Simulation summary

According to r2SCAN meta-GGA, an isolated sheet of Cu2Sb2Se5 (space group C2/m, no. 12) (1 layer) has a vacuum work function of 5.55 eV. At the DFT (PBEsol) level, a (10-10)-oriented slab of YCuPb (about 8 Å thick, with Au for the outermost Cu) shows a theoretical band gap of 0.00 eV. According to DFT (PBEsol), the (100) surface of RaBe2P2 (space group I4/mmm) (5.6 Å film) has a specific surface energy of 0.99 J m-2. According to r2SCAN+SOC, Cd on the Ge site in β-molybdenum digermanide (space group I4/mmm, no. 139) (1 in 18) has an electronic DOS in a window of about ±0.4 eV centered on the Fermi energy of 0.311 states/eV per atom.